Compound  Symmetry  Functional  Result
LiCaSb  No. 139  HSE06 hybrid DFT  Voigt–Reuss–Hill shear modulus 19.51 GPa; E_Hill 49.54 GPa; second-order elastic constant C11 72.88 GPa; second-order elastic constant C12 27.09 GPa; second-order elastic constant C13 10.15 GPa; second-order elastic constant C33 82.33 GPa
Au₄Ca₄AsP₃  No. 44  r2SCAN meta-GGA  Voigt–Reuss–Hill shear modulus 38.06 GPa; E_Hill 97.72 GPa; max. Γ phonon freq. (computed cell) 312.0 1/cm; Hill-averaged Poisson ratio 0.284; longitudinal wave velocity of the polycrystalline aggregate 4.162 km s⁻¹; transverse wave speed cT in a polycrystalline solid 2.286 km s⁻¹
SnYAs₂  No. 123  DFT (PBEsol)  Voigt–Reuss–Hill shear modulus 35.37 GPa; E_Hill 91.76 GPa; max. Γ phonon freq. (computed cell) 206.6 1/cm; Hill-averaged Poisson ratio 0.297; longitudinal wave velocity of the polycrystalline aggregate 4.456 km s⁻¹; transverse wave speed cT in a polycrystalline solid 2.393 km s⁻¹
TaVNi6  Cmmm  PET-OMat-S (machine-learned potential)  Voigt–Reuss–Hill shear modulus 90.03 GPa; E_Hill 236.2 GPa; max. Γ phonon freq. (computed cell) 275.1 1/cm; mixing enthalpy with respect to I4/mmm TaNi₃ and I4/mmm VNi₃ 13.06 meV/atom; Hill-averaged Poisson ratio 0.312; longitudinal wave velocity of the polycrystalline aggregate 5.650 km s⁻¹
PdLi₅  No. 189  PET-MAD-S 1.6 (machine-learned potential)  Voigt–Reuss–Hill shear modulus 12.50 GPa; E_Hill 32.86 GPa; second-order elastic constant C11 43.01 GPa; second-order elastic constant C12 24.00 GPa; second-order elastic constant C13 17.32 GPa; second-order elastic constant C33 62.75 GPa
CdPb₃S₂Se₂  No. 160  PET-OMat-S (machine-learned potential)  Voigt–Reuss–Hill shear modulus 18.20 GPa; E_Hill 48.77 GPa; second-order elastic constant C11 71.18 GPa; second-order elastic constant C12 41.64 GPa; second-order elastic constant C13 39.62 GPa; second-order elastic constant C33 71.72 GPa
Ta₃HfC₂N₂  No. 156  MACE-MPA-0 (machine-learned potential)  Voigt–Reuss–Hill shear modulus 133.6 GPa; E_Hill 347.0 GPa; second-order elastic constant C11 486.1 GPa; second-order elastic constant C12 196.9 GPa; second-order elastic constant C13 171.3 GPa; second-order elastic constant C33 531.5 GPa
CsKNaAs  P-3m1  MACE-MPA-0 (machine-learned potential)  Voigt–Reuss–Hill shear modulus 6.35 GPa; E_Hill 15.59 GPa; second-order elastic constant C11 26.58 GPa; second-order elastic constant C12 9.70 GPa; second-order elastic constant C13 5.16 GPa; second-order elastic constant C33 8.39 GPa
TiLaAs₂  No. 166  MACE-MPA-0 (machine-learned potential)  Voigt–Reuss–Hill shear modulus 45.46 GPa; E_Hill 115.3 GPa; second-order elastic constant C11 135.9 GPa; second-order elastic constant C12 41.74 GPa; second-order elastic constant C13 65.28 GPa; second-order elastic constant C33 130.9 GPa
Pb₅SSe₂Te₂  No. 160  DFT (PBEsol)  Voigt–Reuss–Hill shear modulus 29.00 GPa; E_Hill 73.11 GPa; second-order elastic constant C11 88.09 GPa; second-order elastic constant C12 25.77 GPa; second-order elastic constant C13 39.62 GPa
CrBa₂TeO₆  No. 225  SevenNet-l3i5 (machine-learned potential)  Voigt–Reuss–Hill shear modulus 73.23 GPa; E_Hill 179.9 GPa; Hill-averaged Poisson ratio 0.228; longitudinal wave velocity of the polycrystalline aggregate 5.655 km s⁻¹; transverse wave speed cT in a polycrystalline solid 3.356 km s⁻¹; Debye temperature from elastic constants 458.5 K
InAl3Sb2As2  Cm  MACE-MPA-0 (machine-learned potential)  Voigt–Reuss–Hill shear modulus 23.48 GPa; E_Hill 61.33 GPa; Hill-averaged Poisson ratio 0.306; empirical Vickers hardness estimate 3.546 GPa; longitudinal wave velocity of the polycrystalline aggregate 4.367 km s⁻¹; transverse wave speed cT in a polycrystalline solid 2.310 km s⁻¹